Calculated properties

Q: What does r2SCAN+rVV10 with HSE06 band edges give for TaN(10-10) (P-6m2) on Ga2Te5(121) (remark: this method failed a lab check: a barrier's change between two metals on one substrate)?
A: The electron Schottky barrier is 1.17 eV and the hole Schottky barrier is 0.33 eV.